Calculated properties

Al₇BN₈ (Cm, #8) by DFT-r2SCAN => refractive indices for light polarised (at θ = 0° from z and φ = 0° from x) 2.078
FNa₅O₁₆Si₄Y₄ (I4̄, #82) by DFT-r2SCAN => refractive indices for light polarised (across c) 1.718, refractive indices for light polarised (along c) 1.732
Al₃N₄Y (Cm, #8) by DFT-r2SCAN => refractive indices for light polarised (at θ = 66° from z and φ = 180° from x) 2.204, refractive indices for light polarised (along b) 2.253, refractive indices for light polarised (at θ = 24° from z and φ = 0° from x) 2.278
Al₄BaO₈Sr (Imm2, #44) by DFT-r2SCAN => refractive indices for light polarised (along a) 1.696, refractive indices for light polarised (along b) 1.708, refractive indices for light polarised (along c) 1.691
Al₃O₇P (R3m, #160) by DFT-r2SCAN => refractive indices for light polarised (across c) 1.677, refractive indices for light polarised (along c) 1.667
8H-SiC (P63mc) by DFT-r2SCAN => refractive indices for light polarised (across c) 2.562, refractive indices for light polarised (along c) 2.593; vs measured: SiC (4H, P63mc): refractive index = 2.7771 (at 467 nm, along c, prism); SiC (phase not stated): refractive index = 2.647 (at 589 nm, in the basal plane)
CaInAlF6 (P312) by DFT-r2SCAN => refractive indices for light polarised (across c) 1.526, refractive indices for light polarised (along c) 1.515
PbAl2O4 (Ama2) by DFT-r2SCAN => refractive indices for light polarised (along a) 1.875, refractive indices for light polarised (along b) 1.841, refractive indices for light polarised (along c) 1.877; vs measured: PbAl2O4 (phase not stated): refractive index = 1.91 (at 589 nm, in the basal plane), refractive index = 1.85 (at 589 nm, along c)
BeMgSe₂ (I4̄2d, #122) by DFT-r2SCAN => refractive indices for light polarised (across c) 2.226, refractive indices for light polarised (along c) 2.219
Cu₂MgS₄Si (I4̄2m, #121) by DFT-r2SCAN => refractive indices for light polarised (across c) 2.434, refractive indices for light polarised (along c) 2.522